Calculated properties

tetragonal TaPd [P4/nmm], uniaxial [100] strain of +1.6%, laterally clamped by HISS => average DOS within approximately ±0.2 eV of the Fermi level 0.335 states/eV per atom, Fermi velocity averaged over the Fermi surface 6.402 10⁵ m/s, strain energy 4.097 meV/atom, uniaxial stress (+ tensile, − compressive) 5.004 GPa
LaZnPN [R3m] by HSEsol+SOC => average DOS within approximately ±0.2 eV of the Fermi level 0.629 states/eV per atom, Fermi velocity averaged over the Fermi surface 3.300 10⁵ m/s
tetragonal IrAuSn4 [P4/mmm] by GAM => average DOS within approximately ±0.2 eV of the Fermi level 0.421 states/eV per atom
tetragonal Ru2CuAl [P4mm], same cell size and shape as Ag2CuAl by hybrid DFT (HSE06) => average DOS within approximately ±0.2 eV of the Fermi level 0.433 states/eV per atom, Fermi velocity averaged over the Fermi surface 2.476 10⁵ m/s